## Zr2Co6B (Fm-3m)
r²SCAN results
shear elastic modulus: 90.6 GPa
Young's modulus E: 238 GPa
Poisson's ratio (μ): 0.31
calculated density: 8.54 g/cm^3
K: 210 GPa
universal anisotropy index A^U: 0.23

## CuAsO4 (C2/m)
r2SCAN+rVV10 results
shear elastic modulus: 39.7 GPa
Young's modulus E: 95.1 GPa
Poisson's ratio (μ): 0.20
calculated density: 4.81 g/cm^3
K: 23.6 GPa
universal anisotropy index A^U: 24